First-principles data

second transition state (TS2) on the pathway in which HF$_2$⁻ attacks Si(OSiH$_3$)(OH)$_2$-OSiH$_3$ (a cluster representing SiO$_2$) in water and breaks its Si–O bond, 4 further explicit waters, etchant at 1 mol/L, associative path; at this point: H transfer by ωB97M-V/SMD//B3LYP-D4 -> Si-O Wiberg bond order (bond to the leaving group) 0.42, intrinsic atomic orbital charge on the central Si 1.91 e, intrinsic atomic orbital charge on the leaving O -0.92 e
the third transition state in the aqueous cleavage of the Si-O bond of Si(OH)3-OGe(OH)3 (a cluster model of SiGe's oxide) by HF with H3PO4, 3 further explicit waters, etchant at 1 mol/L, its parts already together, associative path; at this point: Si-O breaks by ωB97M-V/SMD//B3LYP-D4 -> Si-O Wiberg bond order (bond to the leaving group) 0.21, intrinsic atomic orbital charge on the central Si 1.97 e, intrinsic atomic orbital charge on the leaving O -0.83 e